Formula & Space group & System & Functional & Work function φ [eV] \\
\hline
Au8Ge & I4/mmm & (110) surface, 6.2 Å film & DFT-LDA & 5.25 \\